DFT results

CsAgTe [I4/mmm] | r2SCAN+rVV10 | density 4.15 g/cm³ | cohesive energy 2.76 eV/atom
MnNi4Ga [Cmcm] | r2SCAN | density 8.75 g/cm³ | cohesive energy 4.39 eV/atom | states at Fermi level 0.446 per eV per atom
rosiaite-type calcium metaantimonate | r2SCAN+rVV10 | density 5.30 g/cm³ | energy above competing phases -65 meV/atom | cohesive energy 4.90 eV/atom
NaCoSbO4 [Imma] | r2SCAN+U | density 5.25 g/cm³ | energy above competing phases 117 meV/atom
RbTcClF4 [Ima2] | r2SCAN | density 3.46 g/cm³ | cohesive energy 4.11 eV/atom
PdSeS [P3m1] | r2SCAN+rVV10 | density 6.49 g/cm³ | energy above competing phases 51 meV/atom | cohesive energy 3.69 eV/atom | states at Fermi level 0.35 per eV per atom
Sm3TlC [Pm-3m] | r2SCAN | density 8.64 g/cm³ | energy above competing phases -76 meV/atom | states at Fermi level 0.19 per eV per atom
LaLuF6 [P1] | r2SCAN | density 7.17 g/cm³ | cohesive energy 6.10 eV/atom